SiGe (F-43m) with Bi replacing 3.12% of the Ge atoms (7.3×10²⁰ cm⁻³), ordered alloy, periodic array of neutral dopants, at the undoped r2SCAN lattice, site symmetry -43m | r²SCAN (remark: not checked against measurements) | ⟨dNN⟩ around Bi: 2.631 Å | displacement Δr of Bi relative to the host lattice site: 0.00 Å | mean nearest-neighbour distance at the substitution site in the pristine host: 2.402 Å
solid LiF (Fm-3m), etch reaction LiF(s) + HBr(g) → LiBr(g) + HF(g) | r2SCAN+rVV10 | overall ΔE per removed atom: 2.50 eV
monoclinic HfO2 (P21/c), Zr on Hf's site next to interstitial H, net spin 1 μB at charge 0 and 0 μB at charge -1, in a metastable form at charge -1 | HISS (remark: one charge is never the lowest (negative U)) | configuration-coordinate difference ΔQ between the q = 0 and q = -1 equilibrium geometries: 2.49 amu^½ Å | largest atomic displacement between the 0 and -1 charge states: 0.16 Å
In_Hf point defect close to the interface of amorphous HfO2 on amorphous InGaZn4O7, 1.1 Å into the amorphous HfO2 from interface 1, at a site bonded to 7 O | TASK (remark: one site in one model; shallow levels aren't counted) | thermodynamically stable charge state for all Fermi levels in the gap of amorphous InGaZn4O7: -1 e
layer of adsorbed CH3 on N-terminated ε-TaN(10-11), 1.12 nm² cell | RPBE//rev-vdW-DF2 (remark: not checked against measurements; a forced packing, past saturation) | mean energy of adsorption per adsorbed species at 11.6 nm⁻² (more negative = stronger binding, zero = unbound): -1.09 eV | mean energy of adsorption per adsorbed species at 12.5 nm⁻² (more negative = stronger binding, zero = unbound): -0.86 eV | mean energy of adsorption per adsorbed species at 13.4 nm⁻² (more negative = stronger binding, zero = unbound): -0.58 eV
H + O system (two neutral atoms in free space), lowest electronic state found, relative to the separate atoms | scalar-relativistic Hartree-Fock (remark: not checked against measurements) | interaction energy at a separation of 0.6 Å: 6.007 eV | interaction energy at a separation of 0.7 Å: 0.428 eV | interaction energy at a separation of 0.8 Å: -2.027 eV
hexagonal La2O3 (P-3m1), Ag on La's site | DD-RSH-CAM (remark: less sure for a partly filled d or f shell; r2SCAN misplaces the host's 4f levels; the host's gap may be too wide) | (2+/+) double donor level above the valence band: 1.98 eV | (2+/+) double donor level below the conduction band: 4.30 eV | (+/2−) transition level above the valence band: 2.12 eV | (+/2−) transition level below the conduction band: 4.17 eV | (2−/4−) transition level above the valence band: 5.69 eV | (2−/4−) transition level below the conduction band: 0.59 eV
reaction Mo(PhEt)2* → Mo(cyclo[C(CHCH3)CHCHCHCHCH])(PhEt)* + H* on Mo(110) precovered with 0.6 PhEt per nm², 1.75 nm² cell, PhEt: ethylbenzene | rev-vdW-DF2 (remark: this method missed its lab check on clean surfaces' barriers; any barrier to entering the layer is left out) | apparent activation energy relative to the gas-phase reactant: -1.71 eV
fluorine-terminated silicon (111) surface with one F on each topmost atom, recoil ejection of SiF from the surface, kick along the outward normal to the group SiF as a whole, which has 3 Si-Si bonds to the surface and whose Si lies 1.61 Å below the highest atom, 1.15 nm² cell at 0 K, one trajectory after a recoil of 7.628 eV | r2SCAN molecular dynamics | force pulling the SiF fragment back toward the surface at 114.57 fs: 0.28 eV/Å
fluorinated bixbyite In2O3(111), with 3.4 F per nm², reaction In(CH3)* + F* + Al(CH3)3(g) → In(CH3)2* + AlF(CH3)2(g) at a top In atom (originally bonded to 3 O and 3 F), 1.78 nm² cell | ωB97M-V//r2SCAN+rVV10 (remark: not checked against measurements; a state may be metastable) | reaction energy of the ligand's uptake: 1.25 eV
RuO(Me-amd) on Ru(10-11), Me-amd: N,N'-dimethylacetamidinate | rev-vdW-DF2 | nearest-neighbor distance from adsorbate Ru to surface Ru: 2.53 Å | closest N(ads)–Ru(surf) contact: 2.04 Å | closest C(ads)–Ru(surf) contact: 2.15 Å | closest O(ads)–Ru(surf) contact: 2.03 Å | largest C-N bond length inside the adsorbate: 1.50 Å | r(C–C) within the adsorbate: 1.52 Å
4H-silicon carbide (P63mc, hexagonal), defect pair of nitrogen in an interstitial position and hydrogen in an interstitial position, 4H polytype, charge +1, spin 1/2, about Cs symmetry, nucleus: C with 1 H at 1.09 Å, 1 N at 1.35 Å and 2 Si at 1.87 Å, 1.35 Å from the atom with the most spin | DD-PBE0 on HSE06 geometries | isotropic ¹³C hyperfine coupling constant: -9.37 MHz | dipolar part of the ¹³C hyperfine interaction, (A∥ − A_iso)/2: 20.2 MHz | net spin within the atom's Voronoi cell: 0.152 electrons
gas-phase reaction Al(OEt)3 + NH3 → Al(NH2)(OEt)2 + EtOH | CCSD(T)//PBE0-D3(BJ) (remark: not checked against measurements; the saddle lies below the separated products; the reactants first form a complex; the barrier from the reactants' complex may be much higher) | ΔH‡ (298 K), one step, relative to separated reactants: -33.4 kJ mol⁻¹
amorphous indium zinc oxide (In:Zn = 1:5 in atomic ratio) with interstitial oxygen, at a site where it rests at charge 0 as a peroxide ion, with O bonded to Zn at 2.05 Å, In at 2.39 Å, and O bonded to Zn at 2.03 Å, Zn at 2.22 Å | HSE06 (relaxed in HSE06) (remark: a learned potential made the glass; not checked against measurements, and a related check on crystals missed; one site in one model) | (0/−) acceptor level below the conduction band: -0.11 eV | (−/2−) double acceptor level below the conduction band: 0.95 eV | (0/2−) transition level above the valence band: 1.53 eV | (0/−) acceptor level above the valence band: 2.07 eV | (−/2−) double acceptor level above the valence band: 1.00 eV
gas-phase dissociation GaMe(Me-amd) → Ga(Me-amd) + CH3, Me-amd: N,N'-dimethylacetamidinato | ωB97M-V//ωB97X-D3(BJ) (remark: not checked against measurements) | bond cleavage energy at 0 K: 1.25 eV
gaseous Ta(NEt)Br3 | PBE0-D3(BJ) | electric dipole moment: 2.01 D | highest occupied molecular orbital eigenvalue, ε_HOMO: -7.78 eV | calculated frontier orbital energy gap: 5.52 eV | zero-point vibrational energy: 193.2 kJ mol⁻¹ | S° at T = 298 K: 463 J/(mol K) | harmonic wavenumber of the most intense infrared absorption: 1381 cm-1
ScCl(NCO) + Cl⁻ channel of DEA to gaseous ScCl2(NCO) | PBE0-D3(BJ)//ωB97X-D3(BJ) (remark: not checked against measurements) | 0 K thermochemical limit for the reaction: 1.70 eV
centrosymmetric orthorhombic (Pbcn) HfO2 with Ti dopants on 6.25% of the metal sites, clamped to the polar phase's (001) plane at -2% biaxial strain, in its own lowest orientation, one quasi-random Hf30Ti2O64 cell | r2SCAN+rVV10 | mean Bader charge on Ti atoms: 2.38 e | mean Bader charge on Hf atoms: 2.74 e | mean Bader charge on O atoms: -1.36 e
InGaZnO4 in the amorphous phase, H atom (of a hydroxyl; nearest O at 0.974 and 2.07 Å; its O has Ga at 1.96 Å (which has 4 O), Zn at 2.03 Å (4 O), Zn at 2.32 Å (4 O)) at an O vacancy holding two H (charge +2; as one H on metal and a hydroxyl; the missing O was bonded to 1 Ga and 3 Zn; nearest metals Zn at 1.8 Å, Zn at 1.9 Å, Zn at 2.7 Å, Ga at 3.1 Å and In at 3.4 Å) | HSE06 on r2SCAN geometries (remark: such values missed their lab check, which had only other elements; a learned potential made the glass) | ²H C_Q: 0.274 MHz | quadrupole asymmetry parameter η: 0.04
wurtzite GaN with In on 25% of the cation sites, stress-free, one quasi-random Ga36In12N48 cell | r²SCAN (remark: not checked against measurements) | piezoelectrically stiffened longitudinal sound velocity along the c axis: 7.36 km/s
Co + Re system (two neutral atoms in free space), lowest electronic state found, relative to the separate atoms | scalar-relativistic Hartree-Fock (remark: not checked against measurements; lacks spin-orbit coupling, which matters here) | interaction energy at a separation of 1.6 Å: 13.65 eV | interaction energy at a separation of 1.8 Å: 7.660 eV | interaction energy at a separation of 2 Å: 4.107 eV
amorphous multicomponent oxide with In, Ga and Zn cations in a mole ratio of 2:1:1, O atom (bonded to 2 In and 1 Ga; 2.98 Å from the defect) at an O vacancy holding one H (charge -1; as H on metal; the missing O was bonded to 3 In and 1 Zn; nearest metals Zn at 1.8 Å, In at 2.2 Å, In at 2.7 Å, In at 2.8 Å and In at 3.4 Å) | r²SCAN (remark: not checked against measurements; a learned potential made the glass; it may ionize in a larger cell; metals trap two of the electrons, and in HSE06 such forms are almost never as stable as charge +1; without the cell's charged background, about 0.2 eV higher per unit of positive charge; with the core hole its sign may differ) | initial-state contribution to the O 1s binding energy shift from the average over O atoms in the defect-free film: 0.08 eV | O 1s BE shift (initial state only, same atom, defective minus pristine): 0.27 eV
HgCl2(s), molecular crystal, space group Pnma, 4 formula units per primitive cell | rev-vdW-DF2 (remark: this method missed its lab check on differences between like compounds; probably too high, as the crystal has no thermal expansion or disorder) | entropy change from crystal to vapour at 298 K and a pressure of 1 bar: 149 J/(mol K)
SiCl2I2 adspecies on the Si termination of NiSi2(111) | r2SCAN+rVV10//rev-vdW-DF2 (remark: the same calculation in rev-vdW-DF2 missed its lab check) | chemisorption or physisorption energy (negative if bound): -0.61 eV | formation energy ΔEf with respect to gaseous HCl, SiH4, HI and H2: -3.59 eV
diamond (carbon), substitutional sodium, neutral, 3 unpaired electrons, 1e20 defects/cm³ | r2SCAN + T-matrix and Boltzmann transport (remark: this method missed its lab check; leaves out scattering by the defect's spin or reorientation; rough, as a distortion around the defect is nearly unstable) | drop in κ_lat at T = 300 K: 78 % | defect-induced thermal resistivity at 300 K: 1.5 m K/kW
gaseous SiCl(OH)3 | PBE0-D3(BJ) | electric dipole moment: 0.65 D | highest occupied molecular orbital eigenvalue, ε_HOMO: -9.19 eV | calculated frontier orbital energy gap: 8.62 eV | zero-point vibrational energy: 118.4 kJ mol⁻¹ | S° at T = 298 K: 344 J/(mol K) | harmonic wavenumber of the most intense infrared absorption: 821 cm-1
perovskite SrTiO3 with 4 Sr replaced by Ca in a supercell of 8 formula units, one quasi-random cell, (001) film at 0% biaxial strain, space group Pm, pseudocubic axes a ≤ b | PBEsol on r2SCAN+rVV10 geometries (remark: this method missed its lab check; for one orientation of the dopants) | a-axis high-frequency permittivity ε∞: 5.71 | ion-clamped dielectric constant along b: 6.10 | ε^∞_cc: 6.15
amorphous SiO2 with 4.1 OH groups/nm², Mo atom (in C12H31MoN4; bonded to 4 N, and to O of the surface) of reacted Mo(NtBu)2(NMe2)2 (turned into C12H31MoN4 (with H from the slab, on O)), coverage 0.34 per nm² | PBEsol ΔSCF on r2SCAN+rVV10 geometries (remark: its lab check passed, but had no case like this; one small patch, and a learned potential made the glass; the surface is metastable, as it has a lower form; its calibration, in a metal, may not carry over; other products may be lower; less sure for a transition metal in a compound) | Mo 3d5/2 core-electron binding energy (CEBE) from the adsorbate-free substrate's vacuum level on a scale anchored to one measured line: 235.41 eV
Zn/La co-doped SrTiO3 perovskite (1 Zn replacing Ti and 2 La replacing Sr per 8 f.u.), lowest arrangement found, stress-free, space group P1, pseudocubic axes a ≤ b ≤ c, single domain at 0 K and fixed strain | GGA-PBEsol (remark: the same calculation in r2SCAN+rVV10 missed its lab check; the cell is polar, so this may be a frozen ferroelectric's response; omits the quantum motion that keeps real SrTiO3 non-polar) | smallest principal value of the zero-frequency dielectric tensor: 87.9 | middle eigenvalue of the static dielectric tensor: 117 | largest principal component of the total (electronic + ionic) static dielectric tensor: 150
Zr(NMe2)4 adsorbed on amorphous Al2O3 with 7.2 OH per nm², coverage 0.45 per nm², intact | HSE06-D3//r2SCAN+rVV10 (remark: not checked against measurements; one small patch, and a learned potential made the glass; the surface is metastable, as it has a lower form; at best metastable, as a reacted form is lower in r2SCAN+rVV10) | E_slab+ads − E_slab − E_ads,free: -2.09 eV
ferroelectric orthorhombic zirconium oxide, silver in an interstitial position | HSE06 (remark: this charge state isn't settled) | d_min(Ag–O), q = -2: 2.25 Å | d_min(Ag–O), q = -3: 2.22 Å
a Si dangling bond (backed by two Si and one Ge) with added F near the interface of HfO2/SiO2 on Si0.5Ge0.5(001) strained to Si, 0.6 Å into the Si0.5Ge0.5 from interface 1, the upper (001) face of Si0.5Ge0.5 against SiO2 | HISS (remark: one site in one model; the site was built around H, so may be tight; a lower structure may be missing; not checked against measurements) | energy change upon passivation, with atoms supplied by or released as F2 molecules and the Fermi energy at the center of the Si0.5Ge0.5 bandgap (negative when exothermic): -5.14 eV | passivation reaction energy (negative if exothermic) from HF, releasing 1/2 H2 (Fermi level at mid-gap of Si0.5Ge0.5): -2.10 eV